Relaxed structures from a DFT study of the ligand transfer F* + Si(CH3)3(NMe2) → NMe2* + SiF(CH3)3, which hands NMe2 to a top Zn atom (originally bonded to 5 F) on ZnF2(110)

They can include metastable forms and reference structures, such as a clean host or a free molecule. Learned potentials proposed many of the starting structures, and made any amorphous part.

A slab (C5F96H15NSiZn48), relaxed in r2SCAN+rVV10 with the first 40 atoms held:
166
Lattice="13.2354 0 0 6.6177 12.4841 0 0 0 27.5" pbc="T T F"
F 0.038 0 6
F 6.654 0 6
F 6.655 3.121 6
F 13.273 3.121 6
F 6.655 6.242 6
F 13.272 6.242 6
F 6.656 9.364 6
F 13.272 9.363 6
F 4.474 1.561 6.997
F 11.092 1.561 6.997
F 4.474 4.682 6.997
F 11.091 4.682 6.997
F 4.474 7.803 6.997
F 11.091 7.803 6.997
F 11.091 10.924 6.997
F 17.709 10.924 6.997
Zn 6.56 1.561 7.133
Zn 13.178 1.561 7.133
Zn 6.56 4.682 7.133
Zn 13.178 4.682 7.133
Zn 6.56 7.803 7.133
Zn 13.178 7.803 7.133
Zn 6.56 10.924 7.133
Zn 13.178 10.924 7.133
F 2.024 1.561 7.246
F 8.642 1.561 7.245
F 8.642 4.682 7.246
F 15.259 4.682 7.246
F 8.642 7.803 7.246
F 15.259 7.803 7.245
F 8.642 10.924 7.246
F 15.259 10.924 7.246
Zn 3.267 0 7.311
Zn 9.885 0 7.311
Zn 3.267 3.121 7.311
Zn 9.884 3.121 7.311
Zn 9.884 6.242 7.311
Zn 16.502 6.242 7.311
Zn 9.884 9.363 7.311
Zn 16.502 9.363 7.311
F 6.457 0 8.557
F 6.461 3.123 8.556
F 13.081 3.12 8.552
F 6.457 6.243 8.555
F 13.078 6.243 8.552
F 6.462 9.361 8.557
F 13.081 9.366 8.553
F 19.694 12.482 8.56
F 10.031 0.004 9.259
F 3.409 3.117 9.26
F 10.02 3.171 9.271
F 3.411 6.242 9.262
F 10.014 6.251 9.293
F 10.014 9.315 9.282
F 16.643 9.372 9.262
F 10.03 12.467 9.259
F 1.321 1.554 10.43
F 7.939 1.555 10.423
F 14.564 4.677 10.426
F 14.564 7.807 10.422
F 7.935 10.927 10.443
F 14.56 10.934 10.432
Zn 3.31 1.551 10.539
Zn 9.93 1.582 10.514
Zn 6.627 3.12 10.549
Zn 13.238 3.117 10.545
F 7.939 4.686 10.466
Zn 6.618 6.242 10.539
Zn 13.233 6.242 10.537
F 7.938 7.8 10.48
Zn 16.546 7.808 10.548
Zn 6.625 9.364 10.55
Zn 13.238 9.367 10.541
Zn 9.929 10.892 10.54
Zn -0.002 -0.001 10.563
Zn 6.615 0.003 10.557
Zn 3.312 4.679 10.552
Zn 16.546 10.934 10.554
F 5.297 1.561 10.675
F 11.918 1.561 10.671
F 5.294 4.672 10.67
Zn 9.931 4.739 10.657
F 11.931 4.675 10.693
F 5.293 7.811 10.67
Zn 9.93 7.752 10.686
F 11.931 7.809 10.699
F 11.92 10.923 10.68
F 18.531 10.925 10.679
F 9.842 0.016 11.843
F 3.2 3.112 11.84
F 9.826 3.094 11.834
F 16.454 6.247 11.846
F 16.439 9.372 11.846
F 9.831 12.481 11.826
F 9.822 9.383 11.878
F 9.889 6.232 11.996
F 6.713 6.238 12.532
F 13.451 6.239 12.527
F 13.441 9.383 12.543
F 0.131 0.006 12.575
F 6.78 0.012 12.565
F 6.764 3.097 12.554
F 13.421 3.095 12.553
F 6.74 9.387 12.559
Zn 3.372 0.007 13.767
Zn 9.985 0.005 13.787
Zn 3.332 3.12 13.786
Zn 9.962 3.121 13.767
F 11.246 4.625 13.849
F 4.59 4.659 13.839
Zn 3.384 6.248 13.79
F 11.244 7.834 13.834
Zn 9.938 9.356 13.838
Zn 16.556 9.373 13.792
F 11.227 10.941 13.83
F 4.601 1.575 13.887
F 11.222 1.564 13.905
Zn 6.677 4.682 13.917
Zn 13.306 4.661 13.905
F 4.584 7.84 13.86
Zn 6.674 7.806 13.917
Zn 13.295 7.813 13.892
F 17.83 10.917 13.914
Zn 6.682 1.57 13.999
Zn 13.299 1.552 14.005
Zn 6.679 10.924 13.995
Zn 13.289 10.939 13.966
F 2.148 1.555 14.122
F 8.766 1.552 14.133
F 8.745 4.65 14.055
F 15.386 4.699 14.126
F 8.725 7.772 14.053
F 15.376 7.792 14.134
F 15.375 10.94 14.125
F 8.754 10.964 14.088
Zn 10.07 6.24 14.296
F 6.576 0.003 15.136
F 13.246 3.136 15.125
F 6.619 3.152 15.126
F 6.429 6.246 15.06
F 13.181 6.238 15.052
F 6.67 9.341 15.13
F 13.208 9.356 15.101
F 19.827 12.476 15.153
H 10.93 9.385 15.764
H 9.127 9.061 16.016
H 10.521 4.054 16.341
H 8.319 4.964 16.254
N 10.091 6.13 16.431
H 11.949 5.09 16.512
C 10.121 9.148 16.469
H 8.031 6.666 16.602
C 10.917 4.955 16.819
C 8.681 5.822 16.817
H 13.044 7.438 16.847
H 10.07 9.999 17.152
Si 10.615 7.6 17.396
C 12.434 7.573 17.737
H 10.869 4.79 17.902
H 8.623 5.579 17.881
H 12.7 8.536 18.182
H 12.689 6.793 18.457
C 9.723 7.592 19.037
H 8.651 7.773 18.95
H 9.87 6.664 19.594
H 10.147 8.398 19.643

A slab (C5F96H15NSiZn48), relaxed in r2SCAN+rVV10 with the first 40 atoms held:
166
Lattice="13.2354 0 0 6.6177 12.4841 0 0 0 27.5" pbc="T T F"
F 0.038 0 6
F 6.654 0 6
F 6.655 3.121 6
F 13.273 3.121 6
F 6.655 6.242 6
F 13.272 6.242 6
F 6.656 9.364 6
F 13.272 9.363 6
F 4.474 1.561 6.997
F 11.092 1.561 6.997
F 4.474 4.682 6.997
F 11.091 4.682 6.997
F 4.474 7.803 6.997
F 11.091 7.803 6.997
F 11.091 10.924 6.997
F 17.709 10.924 6.997
Zn 6.56 1.561 7.133
Zn 13.178 1.561 7.133
Zn 6.56 4.682 7.133
Zn 13.178 4.682 7.133
Zn 6.56 7.803 7.133
Zn 13.178 7.803 7.133
Zn 6.56 10.924 7.133
Zn 13.178 10.924 7.133
F 2.024 1.561 7.246
F 8.642 1.561 7.245
F 8.642 4.682 7.246
F 15.259 4.682 7.246
F 8.642 7.803 7.246
F 15.259 7.803 7.245
F 8.642 10.924 7.246
F 15.259 10.924 7.246
Zn 3.267 0 7.311
Zn 9.885 0 7.311
Zn 3.267 3.121 7.311
Zn 9.884 3.121 7.311
Zn 9.884 6.242 7.311
Zn 16.502 6.242 7.311
Zn 9.884 9.363 7.311
Zn 16.502 9.363 7.311
F 6.458 0.003 8.56
F 13.074 0 8.557
F 6.462 3.123 8.558
F 13.08 3.119 8.552
F 6.457 6.241 8.555
F 13.077 6.242 8.551
F 6.461 9.361 8.556
F 13.081 9.365 8.552
F 10.031 0.018 9.259
F 3.41 3.112 9.262
F 10.016 3.169 9.283
F 3.414 6.243 9.262
F 10.016 6.232 9.293
F 10.022 9.314 9.271
F 16.646 9.368 9.26
F 10.034 12.481 9.259
F 1.326 1.55 10.431
F 7.937 1.557 10.441
F 14.565 4.678 10.419
F 14.565 7.808 10.423
F 7.94 10.93 10.421
F 14.558 10.931 10.428
Zn 9.93 1.593 10.541
Zn 13.24 3.118 10.538
Zn 3.313 4.677 10.547
F 7.94 4.684 10.478
Zn 6.619 6.242 10.539
Zn 13.234 6.243 10.534
F 7.94 7.798 10.464
Zn 6.629 9.364 10.548
Zn 13.24 9.367 10.543
Zn 9.931 10.903 10.513
Zn 16.547 10.934 10.539
Zn 6.617 0.001 10.563
Zn 3.312 1.551 10.554
Zn 6.626 3.121 10.552
Zn 16.549 7.806 10.552
Zn 6.615 12.481 10.557
F 5.297 1.56 10.682
F 11.921 1.562 10.682
F 5.295 4.673 10.672
Zn 9.931 4.73 10.686
F 11.932 4.675 10.7
Zn 9.932 7.744 10.656
F 5.296 7.811 10.672
F 11.932 7.809 10.694
F 11.919 10.923 10.673
F 18.533 10.923 10.677
F 9.831 0.004 11.828
F 3.202 3.113 11.846
F 16.454 6.238 11.845
F 9.822 9.39 11.832
F 16.434 9.373 11.84
F 9.842 12.468 11.842
F 9.82 3.1 11.881
F 9.888 6.251 11.996
F 13.445 3.101 12.54
F 6.721 6.244 12.533
F 13.459 6.247 12.523
F 6.748 3.098 12.56
F 6.769 9.386 12.552
F 13.427 9.389 12.55
F 6.783 12.471 12.565
F 13.373 12.478 12.575
F 11.229 1.544 13.83
Zn 3.322 3.113 13.791
Zn 9.941 3.127 13.842
F 11.249 4.648 13.82
Zn 3.39 6.238 13.789
F 4.592 7.828 13.834
F 11.249 7.862 13.836
Zn 9.959 9.363 13.766
Zn 16.567 9.365 13.786
Zn 9.987 12.479 13.785
Zn 16.608 12.478 13.769
F 4.595 1.568 13.909
F 4.588 4.644 13.857
Zn 6.679 4.678 13.922
Zn 13.3 4.674 13.884
Zn 6.68 7.802 13.914
Zn 13.308 7.823 13.902
F 11.222 10.918 13.898
F 17.837 10.91 13.887
Zn 13.292 1.545 13.963
Zn 6.68 1.56 13.996
Zn 6.683 10.915 14.002
Zn 13.298 10.929 14.001
F 2.141 1.545 14.123
F 8.757 1.521 14.102
F 8.732 4.709 14.071
F 15.38 4.695 14.135
F 8.748 7.832 14.059
F 15.388 7.784 14.13
F 8.767 10.934 14.136
F 15.384 10.93 14.126
Zn 10.082 6.244 14.289
F 13.164 6.248 15.044
F 6.575 0.004 15.148
F 13.192 0 15.136
F 6.666 3.142 15.131
F 13.219 3.131 15.096
F 6.426 6.24 15.059
F 6.62 9.333 15.123
F 13.247 9.346 15.124
H 10.99 3.13 15.758
H 9.189 3.414 16.06
H 8.294 7.456 16.241
H 10.454 8.448 16.333
N 10.106 6.359 16.424
C 10.197 3.35 16.485
H 11.925 7.467 16.485
H 8.069 5.747 16.602
H 13.103 4.96 16.819
C 8.687 6.618 16.81
C 10.892 7.563 16.804
H 10.188 2.501 17.173
Si 10.678 4.912 17.396
C 12.499 4.973 17.722
H 8.62 6.867 17.872
H 10.85 7.726 17.888
H 12.751 4.086 18.31
H 12.774 5.85 18.311
H 8.735 4.722 18.975
C 9.804 4.92 19.048
H 9.942 5.855 19.595
H 10.248 4.126 19.655

A slab (C5F96H15NSiZn48), relaxed in r2SCAN+rVV10 with the first 40 atoms held:
166
Lattice="13.2354 0 0 6.6177 12.4841 0 0 0 27.5" pbc="T T F"
F 0.038 0 6
F 6.654 0 6
F 6.655 3.121 6
F 13.273 3.121 6
F 6.655 6.242 6
F 13.272 6.242 6
F 6.656 9.364 6
F 13.272 9.363 6
F 4.474 1.561 6.997
F 11.092 1.561 6.997
F 4.474 4.682 6.997
F 11.091 4.682 6.997
F 4.474 7.803 6.997
F 11.091 7.803 6.997
F 11.091 10.924 6.997
F 17.709 10.924 6.997
Zn 6.56 1.561 7.133
Zn 13.178 1.561 7.133
Zn 6.56 4.682 7.133
Zn 13.178 4.682 7.133
Zn 6.56 7.803 7.133
Zn 13.178 7.803 7.133
Zn 6.56 10.924 7.133
Zn 13.178 10.924 7.133
F 2.024 1.561 7.246
F 8.642 1.561 7.245
F 8.642 4.682 7.246
F 15.259 4.682 7.246
F 8.642 7.803 7.246
F 15.259 7.803 7.245
F 8.642 10.924 7.246
F 15.259 10.924 7.246
Zn 3.267 0 7.311
Zn 9.885 0 7.311
Zn 3.267 3.121 7.311
Zn 9.884 3.121 7.311
Zn 9.884 6.242 7.311
Zn 16.502 6.242 7.311
Zn 9.884 9.363 7.311
Zn 16.502 9.363 7.311
F 6.468 0.002 8.558
F 13.085 0.002 8.559
F 6.463 3.122 8.555
F 13.085 3.12 8.555
F 6.461 6.241 8.554
F 13.085 6.242 8.554
F 6.462 9.362 8.554
F 13.085 9.364 8.555
F 10.013 0.019 9.26
F 3.394 3.112 9.263
F 9.999 3.17 9.284
F 3.394 6.244 9.263
F 9.997 6.233 9.292
F 10.004 9.312 9.271
F 16.632 9.369 9.261
F 10.017 12.481 9.259
F 14.555 4.677 10.449
F 14.556 7.808 10.448
F 7.934 10.927 10.441
F 14.555 10.922 10.45
F 1.321 1.56 10.456
F 7.934 1.562 10.461
Zn 9.926 1.595 10.543
Zn 6.611 3.119 10.544
Zn 13.225 3.12 10.549
Zn 3.301 4.678 10.548
F 7.929 4.681 10.497
Zn 6.607 6.242 10.539
Zn 13.221 6.244 10.542
F 7.926 7.802 10.485
Zn 6.613 9.367 10.546
Zn 9.926 10.903 10.512
Zn 16.543 10.935 10.541
Zn 13.233 0.001 10.564
Zn 3.307 1.551 10.557
F 5.284 4.675 10.647
Zn 16.538 7.807 10.553
Zn 13.225 9.364 10.551
Zn 13.235 12.482 10.559
F 5.291 1.551 10.662
F 11.916 1.558 10.668
Zn 9.92 4.732 10.687
F 11.92 4.679 10.684
Zn 9.918 7.742 10.659
F 5.286 7.812 10.655
F 11.917 7.806 10.678
F 11.914 10.926 10.656
F 18.529 10.933 10.66
F 9.846 0.006 11.831
F 16.464 6.24 11.848
F 9.854 9.39 11.834
F 16.467 9.374 11.846
F 9.839 12.467 11.842
F 3.236 3.114 11.851
F 9.874 3.103 11.889
F 9.872 6.249 11.996
F 6.688 3.098 12.548
F 6.659 6.241 12.534
F 13.395 6.249 12.533
F 13.374 3.104 12.559
F 6.706 9.4 12.552
F 13.366 9.375 12.562
F 6.762 12.483 12.577
F 13.359 12.468 12.569
Zn 3.37 3.111 13.796
Zn 10.012 3.136 13.849
Zn 3.323 6.238 13.795
Zn 9.984 9.361 13.767
Zn 16.601 9.368 13.791
Zn 9.957 12.476 13.788
Zn 16.578 12.482 13.774
F 4.594 1.547 13.918
F 11.222 1.535 13.909
F 4.589 4.688 13.939
Zn 6.668 4.674 13.908
F 11.228 4.725 13.934
Zn 13.289 4.675 13.915
F 4.587 7.791 13.914
Zn 6.659 7.816 13.908
Zn 13.288 7.806 13.932
F 11.215 10.931 13.917
F 17.83 10.93 13.916
Zn 6.677 1.549 13.975
F 8.745 1.541 14.038
Zn 13.292 1.554 13.997
F 8.711 4.649 14.017
F 11.214 7.826 13.953
F 8.707 7.861 13.959
Zn 6.677 10.924 14.006
Zn 13.292 10.919 14.004
F 2.14 1.56 14.113
F 15.378 4.65 14.071
F 15.379 7.823 14.076
F 8.76 10.917 14.123
F 15.375 10.918 14.106
Zn 9.914 6.253 14.329
F 6.615 0.001 15.145
F 6.623 3.127 15.114
F 13.187 3.137 15.124
F 6.637 6.247 15.078
F 13.395 6.232 15.07
F 6.593 9.341 15.128
F 13.216 9.342 15.135
F 6.618 12.482 15.154
H 9.201 3.041 15.879
H 10.977 3.514 16.01
H 11.573 7.684 16.273
H 9.296 8.453 16.366
C 10.02 3.382 16.527
N 9.875 6.412 16.457
H 7.944 7.316 16.501
H 11.959 6.022 16.702
H 7.018 4.82 16.793
C 8.958 7.524 16.831
C 11.249 6.829 16.865
H 10.178 2.573 17.245
Si 9.428 4.917 17.42
C 7.603 4.83 17.709
H 11.259 7.12 17.918
H 8.971 7.682 17.915
H 7.401 3.895 18.239
H 7.25 5.65 18.338
H 11.364 4.907 19.02
C 10.28 5.005 19.081
H 10.049 5.924 19.623
H 9.905 4.174 19.685

A slab (C2F95H6NZn48), relaxed in r2SCAN+rVV10 with the first 40 atoms held:
152
Lattice="13.2354 0 0 6.6177 12.4841 0 0 0 27.5" pbc="T T F"
F 0.038 0 6
F 6.654 0 6
F 6.655 3.121 6
F 13.273 3.121 6
F 6.655 6.242 6
F 13.272 6.242 6
F 6.656 9.364 6
F 13.272 9.363 6
F 4.474 1.561 6.997
F 11.092 1.561 6.997
F 4.474 4.682 6.997
F 11.091 4.682 6.997
F 4.474 7.803 6.997
F 11.091 7.803 6.997
F 11.091 10.924 6.997
F 17.709 10.924 6.997
Zn 6.56 1.561 7.133
Zn 13.178 1.561 7.133
Zn 6.56 4.682 7.133
Zn 13.178 4.682 7.133
Zn 6.56 7.803 7.133
Zn 13.178 7.803 7.133
Zn 6.56 10.924 7.133
Zn 13.178 10.924 7.133
F 2.024 1.561 7.246
F 8.642 1.561 7.245
F 8.642 4.682 7.246
F 15.259 4.682 7.246
F 8.642 7.803 7.246
F 15.259 7.803 7.245
F 8.642 10.924 7.246
F 15.259 10.924 7.246
Zn 3.267 0 7.311
Zn 9.885 0 7.311
Zn 3.267 3.121 7.311
Zn 9.884 3.121 7.311
Zn 9.884 6.242 7.311
Zn 16.502 6.242 7.311
Zn 9.884 9.363 7.311
Zn 16.502 9.363 7.311
F 6.519 0.012 8.542
F 6.462 3.142 8.537
F 13.098 3.12 8.56
F 6.477 6.223 8.575
F 13.117 6.233 8.558
F 6.472 9.352 8.579
F 13.102 9.353 8.554
F 19.746 12.482 8.557
F 3.299 0.026 9.254
F 3.372 3.146 9.274
F 9.932 3.156 9.27
F 3.358 6.237 9.275
F 9.904 6.249 9.3
F 9.919 9.321 9.263
F 16.592 9.35 9.273
F 16.57 12.473 9.263
F 5.258 1.526 10.533
F 1.296 1.589 10.526
F 7.918 1.555 10.472
Zn 9.911 1.557 10.53
Zn 6.565 3.09 10.486
F 14.53 4.678 10.527
F 14.523 7.805 10.529
Zn 9.913 10.941 10.486
F 14.537 10.887 10.531
F 11.917 10.968 10.5
Zn 13.221 0.001 10.556
Zn 3.279 1.579 10.568
F 11.893 1.552 10.584
Zn 13.18 3.128 10.568
Zn 3.278 4.693 10.576
F 7.871 4.677 10.622
Zn 9.888 4.706 10.619
F 11.88 4.688 10.608
Zn 13.198 6.237 10.568
Zn 6.585 6.251 10.585
F 5.263 7.761 10.648
F 7.884 7.797 10.551
F 11.877 7.762 10.587
Zn 16.505 7.802 10.572
Zn 6.55 9.368 10.601
Zn 13.154 9.352 10.561
F 7.915 10.903 10.559
Zn 16.515 10.911 10.577
F 18.492 10.954 10.574
Zn 13.236 12.476 10.556
F 5.28 4.693 10.714
Zn 9.875 7.79 10.685
F 3.26 0.013 11.839
F 9.92 3.083 11.833
F 10.196 9.47 11.764
F 9.842 0.001 11.855
F 3.278 3.135 11.882
F 16.474 6.244 11.886
F 16.539 9.346 11.886
F 9.87 6.206 11.961
F 6.499 2.898 12.465
F 13.238 0.039 12.555
F 13.176 3.154 12.582
F 13.232 6.236 12.589
F 13.168 9.338 12.569
F 6.374 9.444 12.582
F 13.254 12.445 12.575
F 6.556 6.221 12.758
F 8.589 8.173 13.182
Zn 6.517 4.477 13.643
F 8.499 4.486 13.725
Zn 9.998 9.422 13.71
Zn 3.23 0.025 13.793
Zn 3.256 3.142 13.839
Zn 9.928 3.116 13.788
Zn 16.47 6.266 13.841
Zn 16.666 9.32 13.841
Zn 16.446 12.464 13.812
Zn 6.571 1.469 14.022
F 11.104 1.527 13.986
F 2.022 1.598 14.022
F 4.481 1.566 14.036
F 8.647 1.559 14.048
Zn 13.176 1.574 14.001
F 4.533 4.717 14.034
Zn 13.088 4.704 14.016
Zn 9.528 6.325 13.98
F 11.031 7.785 14.047
Zn 13.135 7.785 14
F 15.32 7.853 14.04
F 15.297 10.849 14.006
Zn 6.584 10.944 13.958
F 8.669 10.94 13.98
Zn 13.233 10.879 14.004
F 11.148 11.006 14.016
F 10.976 4.74 14.11
F 15.283 4.687 14.074
F 17.733 10.964 14.063
F 4.606 7.7 14.165
Zn 6.842 7.808 14.153
F 6.481 3.136 15.038
F 13.233 0.006 15.128
F 13.11 3.138 15.141
F 13.127 9.332 15.149
F 13.215 6.248 15.16
F 6.516 9.416 15.169
F 13.254 12.431 15.178
N 8.214 6.862 15.4
H 9.006 8.839 15.63
H 7.35 4.957 15.852
C 8.797 7.941 16.225
C 7.785 5.822 16.349
H 9.727 7.621 16.708
H 8.631 5.455 16.944
H 7.042 6.221 17.049
H 8.093 8.27 16.994

A slab (C5F96H15NSiZn48), relaxed in r2SCAN+rVV10 with the first 40 atoms held:
166
Lattice="13.2354 0 0 6.6177 12.4841 0 0 0 27.5" pbc="T T F"
F 0.038 0 6
F 6.654 0 6
F 6.655 3.121 6
F 13.273 3.121 6
F 6.655 6.242 6
F 13.272 6.242 6
F 6.656 9.364 6
F 13.272 9.363 6
F 4.474 1.561 6.997
F 11.092 1.561 6.997
F 4.474 4.682 6.997
F 11.091 4.682 6.997
F 4.474 7.803 6.997
F 11.091 7.803 6.997
F 11.091 10.924 6.997
F 17.709 10.924 6.997
Zn 6.56 1.561 7.133
Zn 13.178 1.561 7.133
Zn 6.56 4.682 7.133
Zn 13.178 4.682 7.133
Zn 6.56 7.803 7.133
Zn 13.178 7.803 7.133
Zn 6.56 10.924 7.133
Zn 13.178 10.924 7.133
F 2.024 1.561 7.246
F 8.642 1.561 7.245
F 8.642 4.682 7.246
F 15.259 4.682 7.246
F 8.642 7.803 7.246
F 15.259 7.803 7.245
F 8.642 10.924 7.246
F 15.259 10.924 7.246
Zn 3.267 0 7.311
Zn 9.885 0 7.311
Zn 3.267 3.121 7.311
Zn 9.884 3.121 7.311
Zn 9.884 6.242 7.311
Zn 16.502 6.242 7.311
Zn 9.884 9.363 7.311
Zn 16.502 9.363 7.311
F 6.469 0.002 8.559
F 13.085 0.002 8.56
F 6.464 3.122 8.555
F 13.085 3.121 8.556
F 6.462 6.241 8.554
F 13.086 6.242 8.554
F 6.462 9.362 8.554
F 13.086 9.364 8.555
F 10.012 0.019 9.26
F 3.393 3.112 9.263
F 9.998 3.17 9.284
F 3.393 6.244 9.263
F 9.996 6.233 9.293
F 10.003 9.312 9.271
F 16.631 9.37 9.261
F 10.016 12.481 9.259
F 14.556 7.809 10.449
F 7.934 10.927 10.443
F 1.321 1.561 10.458
F 7.934 1.562 10.462
Zn 9.925 1.595 10.543
Zn 6.61 3.119 10.544
Zn 13.224 3.12 10.55
Zn 3.301 4.678 10.548
F 7.929 4.681 10.498
F 14.555 4.677 10.451
Zn 6.607 6.242 10.539
Zn 13.221 6.244 10.543
F 7.925 7.802 10.486
Zn 6.613 9.368 10.547
Zn 9.925 10.903 10.512
F 14.554 10.923 10.451
Zn 16.543 10.936 10.542
Zn 13.233 0.002 10.565
Zn 3.306 1.552 10.558
F 5.283 4.675 10.647
Zn 16.538 7.807 10.553
Zn 13.224 9.364 10.551
Zn 13.234 12.482 10.56
F 5.291 1.55 10.662
F 11.915 1.558 10.666
Zn 9.92 4.732 10.687
F 11.919 4.679 10.683
Zn 9.918 7.742 10.659
F 5.285 7.813 10.654
F 11.917 7.806 10.676
F 11.913 10.926 10.655
F 18.528 10.933 10.658
F 9.847 0.006 11.831
F 16.465 6.24 11.848
F 9.855 9.391 11.834
F 16.468 9.374 11.846
F 9.84 12.467 11.843
F 3.238 3.114 11.851
F 9.875 3.103 11.888
F 9.872 6.25 11.997
F 6.683 3.098 12.549
F 6.655 6.241 12.534
F 13.393 6.25 12.534
F 0.141 0 12.578
F 13.371 3.104 12.559
F 6.704 9.4 12.553
F 13.363 9.376 12.562
F 13.356 12.468 12.57
Zn 3.368 3.112 13.797
Zn 10.009 3.137 13.848
Zn 3.321 6.239 13.796
Zn 9.983 9.362 13.766
Zn 16.6 9.369 13.792
Zn 9.957 12.477 13.789
Zn 16.578 12.483 13.775
F 4.592 1.548 13.923
F 11.22 1.536 13.913
F 4.588 4.689 13.945
Zn 6.666 4.674 13.909
F 11.226 4.726 13.936
Zn 13.287 4.675 13.916
F 4.585 7.792 13.917
Zn 6.658 7.817 13.907
Zn 13.287 7.807 13.932
F 11.213 10.931 13.919
F 17.83 10.931 13.92
F 8.744 1.541 14.037
Zn 6.676 1.55 13.977
Zn 13.291 1.555 13.998
F 8.71 4.65 14.015
F 11.213 7.827 13.954
F 8.706 7.862 13.959
Zn 6.676 10.924 14.008
Zn 13.292 10.92 14.004
F 2.138 1.56 14.111
F 15.376 4.651 14.066
F 15.377 7.824 14.074
F 8.758 10.918 14.121
F 15.374 10.919 14.105
Zn 9.912 6.254 14.328
F 6.614 0.001 15.146
F 6.624 3.128 15.116
F 13.188 3.138 15.125
F 6.638 6.248 15.078
F 13.398 6.232 15.071
F 6.594 9.341 15.129
F 13.216 9.343 15.134
F 6.619 12.483 15.156
H 9.2 3.048 15.877
H 10.974 3.522 16.012
H 11.57 7.689 16.273
H 9.299 8.457 16.367
C 10.017 3.387 16.528
N 9.874 6.414 16.457
H 7.945 7.323 16.502
H 11.959 6.025 16.693
H 7.019 4.854 16.793
C 8.958 7.528 16.831
C 11.25 6.831 16.862
H 10.175 2.575 17.243
Si 9.427 4.921 17.423
C 7.601 4.841 17.711
H 11.263 7.117 17.917
H 8.972 7.686 17.916
H 7.389 3.897 18.222
H 7.255 5.652 18.354
H 11.364 4.915 19.02
C 10.28 5.009 19.082
H 10.046 5.926 19.627
H 9.91 4.175 19.685
